First-principles data

amorphous Si$_{28}$B$_{24}$N$_{54}$C$_{8}$H$_{10}$ cell representing SiBCN with 8 at.% H, reaction B-C + HF → B-F + H-C of one molecule with one B-C bond, at one 1.61 Å bond picked as typical, with the attacked B bonded to 2 N and 1 C, and the leaving C to 1 B and 3 Si at angles of 102°, 110° and 132° to the bond, in the product / r²SCAN+rVV10 (remark: the glass is a bond-switching model) / distance between the attacked B and the leaving C 2.81 Å / separation between the B under attack and the incoming molecule's F 1.36 Å / separation of the migrating hydrogen from the molecule-derived fluorine 2.45 Å / C(leaving)–H(transferred) distance 1.09 Å